SevenNet-l3i5 (machine-learned potential) run on La2ScO2 (space group I4/mmm) finished: minimum optical phonon frequency ω_min at the Γ point (imaginary modes negative) = -71.83 cm^-1